| compound | symmetry | system | theory | work function [eV] |
|---|---|---|---|---|
| YRh$_2$Zn$_4$(100) surface | P4$_2$/mnm | 3.7 Å thick | optB88-vdW | 4.29 |
| RhCoZnAl(110) surface | F$\bar{4}$3m | 10.3 Å thick | PBEsol | 4.83 |
| PdTaF$_6$ | C2/m | 2D sheet, 1 ML | rVV10 | 6.37 |
| V2MoPd | - | (110) film, about 11 Å thick | r2SCAN | 4.57 |
| Sc$_6$BiSe$_3$(010) surface | P2$_1$/m | 7.7 Å thick | r2SCAN | 3.41 |
| Cu$_2$GeSe$_2$Te(100) surface | Imm2 | 8.1 Å thick | PBEsol | 5.00 |
| CaNi4Sn2 | I4/mcm | (101) surface, 13.6 Å film | HSE06 | 3.90 |
| Nb3WMo2 | Imma | (001) surface, 13.6 Å film | r2SCAN | 4.61 |
| Sc$_4$AuGa$_3$(110) surface | P4/mmm | 11.8 Å thick | PBEsol | 3.97 |
| HfZrBi | I4mm | (110) surface, 7.9 Å film | HISS | 3.84 |
| SrMg$_2$Rh(001) surface | Cmcm | 16.0 Å thick | LDA | 3.44 |
| Pd$_8$AuIn$_2$(110) surface | C2/m | 7.7 Å thick | HISS | 4.67 |